Calculations on orthorhombic Ag2HgSiS4 (space group Pmn21) with PBEsol yield a volume of 21.6 Å³/atom.
With rev-vdW-DF2, we obtain for SnS2 (space group P42/nmc) a volume of 25.8 Å³/atom.
With SevenNet-l3i5 (machine-learned potential), we obtain for rhombohedral Al6GaP3As4 (space group R3m) a volume of 22.3 Å³/atom.
Calculations on tetragonal Nb4Co3Ir (space group I4/mmm) (ε_[110] = -1.5%, uniaxial) with PBEsol yield a volume of 14.2 Å³/atom.